[r2SCAN] tetragonal Mg₉InGa₂ in P4/mmm: mean density of states in a window of roughly ±0.4 eV centred on EF = 0.372 states/eV per atom
[HSE06] orthorhombic NiZnAl₄ in Fddd: mean density of states in a window of roughly ±0.4 eV centred on EF = 0.251 states/eV per atom